Computed values

Compound  Space group  Theory  abs(Ev↑ − Ev↓) [eV]
Bi1 Nb1 O6 Sr2  No. 7  a calculation of effective masses (r²SCAN on HSE06's structure, without spin-orbit coupling)  0.00
Al1 O6 Sn2 Ta1  No. 146  a calculation of effective masses (r²SCAN on HSE06's structure, without spin-orbit coupling)  0.00
Cd2P2Se6 (cadmium phosphorus triselenide)  No. 148  a calculation of effective masses (r²SCAN on HSE06+D3's structure, without spin-orbit coupling)  0.00
Cl1 Ga1 S1  No. 58  r²SCAN+D4  0.00